First-principles data

DFT (PBEsol) run on WMo2Si6 (C222), +2% uniaxial strain along [100], other dimensions held finished: E_strain = 6.881 meV/atom, axial stress under uniaxial loading (tensile positive) = 8.091 GPa
PET-OMat-S (machine-learned potential) run on orthorhombic ZrTiSi4 (F222, orthorhombic), under uniaxial strain of +1.2% in the [100] direction finished: E_strain = 1.755 meV/atom, axial stress under uniaxial loading (tensile positive) = 2.989 GPa
r2SCAN meta-GGA run on SnSiO4 (Cmmm), -2% biaxial strain in the (001) plane finished: E_strain = 11.80 meV/atom, half-trace of the in-plane stress tensor (compression negative) = -9.910 GPa
DFT (PBEsol) run on SiO2 (P1), +0.5% biaxial strain in the (001) plane finished: E_strain = 0.149 meV/atom, half-trace of the in-plane stress tensor (compression negative) = 0.399 GPa
GFN1-xTB (tight binding) run on orthorhombic Co3NiSi8 (Cmmm, orthorhombic), +0.8% isotropic strain within the (001) plane finished: E_strain = 1.141 meV/atom, half-trace of the in-plane stress tensor (compression negative) = 1.436 GPa
MACE-MPA-0 (machine-learned potential) run on MoVS4, isolated sheet, in-plane uniaxial ε = +2%, ⊥ shortest lattice translation, other dimensions kept constant finished: E_strain = 4.220 meV/atom, σ2D (uniaxial, tensile positive) = 2.275 N/m
PET-OMAD-S (machine-learned potential) run on tetragonal cesium superoxide, -1.2% isotropic strain within the (001) plane finished: E_strain = 1.198 meV/atom, half-trace of the in-plane stress tensor (compression negative) = -0.753 GPa
PET-OMat-S+D3(BJ) (machine-learned potential) run on trigonal InGaAs2 (P3m1, trigonal), +0.75% isotropic strain within the (11-20) plane finished: E_strain = 1.143 meV/atom, half-trace of the in-plane stress tensor (compression negative) = 0.899 GPa
DFT (PBEsol) run on CuAu-ordered InGaP2 (P-4m2, tetragonal), under uniaxial strain of +0.75% in the [110] direction finished: E_strain = 0.267 meV/atom, axial stress under uniaxial loading (tensile positive) = 0.553 GPa
DFT-LDA run on RbAuSe (Cmcm), +3% biaxial strain in the (001) plane finished: E_strain = 6.670 meV/atom, half-trace of the in-plane stress tensor (compression negative) = 1.102 GPa
MACE-MPA-0+D3(BJ) (machine-learned potential) run on SnSSe (P21/m), -1.6% biaxial strain in the (100) plane finished: E_strain = 5.834 meV/atom, half-trace of the in-plane stress tensor (compression negative) = -2.553 GPa
AM05 run on hexagonal SiGe3 (P-6m2, hexagonal), [1-100] axis strained by +2%, remaining dimensions unchanged finished: E_strain = 4.029 meV/atom, axial stress under uniaxial loading (tensile positive) = 2.873 GPa
DFT-LDA run on monoclinic BaSnS2 (P2_1/c, monoclinic), +3% isotropic strain within the (010) plane (remark: doubtful) finished: E_strain = 12.73 meV/atom
PET-OMAD-S (machine-learned potential) run on orthorhombic TiVGe4 (F222, orthorhombic), -1.6% isotropic strain within the (001) plane finished: E_strain = 5.880 meV/atom, half-trace of the in-plane stress tensor (compression negative) = -4.114 GPa
MACE-MPA-0 (machine-learned potential) run on Ba6SiGeO10 (I-42m), -1% biaxial strain in the (110) plane finished: E_strain = 1.498 meV/atom, half-trace of the in-plane stress tensor (compression negative) = -1.366 GPa
r2SCAN meta-GGA run on hexagonal diamond silicon, -0.75% isotropic strain within the (0001) plane finished: E_strain = 1.763 meV/atom, half-trace of the in-plane stress tensor (compression negative) = -1.862 GPa
CHGNet 0.3.0+D3(BJ) (machine-learned potential) run on trigonal Sc3In2AlN6 (P3m1, trigonal), -0.75% isotropic strain within the (0001) plane finished: E_strain = 1.289 meV/atom, half-trace of the in-plane stress tensor (compression negative) = -2.486 GPa
DFT (PBE) run on trigonal CdHgTe2 (P3m1, trigonal), under uniaxial strain of -1.2% in the [1-100] direction finished: E_strain = 0.556 meV/atom, axial stress under uniaxial loading (tensile positive) = -0.398 GPa
SevenNet-l3i5+D3(BJ) (machine-learned potential) run on tetragonal Cs2NiO2 (I4/mmm, tetragonal), -0.8% isotropic strain within the (001) plane finished: E_strain = 0.439 meV/atom, half-trace of the in-plane stress tensor (compression negative) = -0.338 GPa
Stillinger-Weber (force field) run on trigonal Zn2SSe (P3m1, trigonal), +3% (0001) biaxial strain, out-of-plane dimension fixed finished: E_strain = 20.53 meV/atom, half-trace of the in-plane stress tensor (compression negative) = 4.914 GPa
PET-OMat-S (machine-learned potential) run on cubic perovskite KMnF3 (Pm-3m), -2% biaxial strain in the (001) plane finished: E_strain = 5.127 meV/atom, half-trace of the in-plane stress tensor (compression negative) = -2.764 GPa
GFN1-xTB (tight binding) run on orthorhombic Ru7Co (Amm2, orthorhombic), under uniaxial strain of -1% in the [001] direction finished: E_strain = 1.375 meV/atom, axial stress under uniaxial loading (tensile positive) = -3.366 GPa
bond-order (force field) run on monoclinic CdZnTe2 (Cm, monoclinic), +3% isotropic strain within the (001) plane finished: E_strain = 11.49 meV/atom, half-trace of the in-plane stress tensor (compression negative) = 1.992 GPa
DFT (PBE) run on trigonal WMoN2 (P3m1, trigonal), -0.75% isotropic strain within the (0001) plane (remark: doubtful) finished: E_strain = 2.299 meV/atom
SevenNet-l3i5 (machine-learned potential) run on novgorodovaite (CaCH2O3Cl), -1% isotropic strain within the (001) plane finished: E_strain = 1.006 meV/atom, half-trace of the in-plane stress tensor (compression negative) = -1.297 GPa
PET-MAD-S 1.6 (machine-learned potential) run on orthorhombic TaHf2NbGe4 (Pmmm, orthorhombic), +2.4% isotropic strain within the (001) plane finished: E_strain = 11.65 meV/atom, half-trace of the in-plane stress tensor (compression negative) = 3.893 GPa
SevenNet-0 (machine-learned potential) run on CuFeSe2 (P-42m), +3% biaxial strain in the (001) plane, other dimensions held finished: E_strain = 4.809 meV/atom, half-trace of the in-plane stress tensor (compression negative) = 1.192 GPa
PET-MAD-S 1.6 (machine-learned potential) run on rhombohedral CdSnF6 (R-3, rhombohedral), +4.5% (0001) biaxial strain, out-of-plane dimension fixed (remark: doubtful: it relaxed to a cell whose proportions differ from the given one's by over 8%) finished: E_strain = 4.701 meV/atom, half-trace of the in-plane stress tensor (compression negative) = 0.895 GPa
PET-OMAD-S (machine-learned potential) run on rutile tungsten dioxide, +2.4% (001) biaxial strain, out-of-plane dimension fixed finished: E_strain = 26.73 meV/atom, half-trace of the in-plane stress tensor (compression negative) = 15.62 GPa
DFT (PBEsol) run on trigonal Al3AsSb2 (P3m1, trigonal), +3% isotropic strain within the (11-20) plane (remark: doubtful: it includes the strain energy of another functional's geometry) finished: E_strain = 31.04 meV/atom
GFN1-xTB (tight binding) run on orthorhombic Si4GeSn3 (Cmm2, orthorhombic), -0.8% isotropic strain within the (001) plane finished: E_strain = -16.44 meV/atom, half-trace of the in-plane stress tensor (compression negative) = 1.459 GPa
r2SCAN meta-GGA run on Mo2Te3S, sheet, +1.2% biaxial strain in its plane finished: E_strain = 3.631 meV/atom, avg. in-plane σ2D (tension > 0) = 1.376 N/m